Simulation summary

MoOF2* on Mo(111) | rev-vdW-DF2 (remark: this method missed its lab check on binding energies) | harmonic ΔG_ads at 200 °C, 10 Pa -4.54 eV | harmonic ΔG_ads at 300 °C, 10 Pa -4.24 eV | harmonic ΔG_ads at 400 °C, 10 Pa -3.94 eV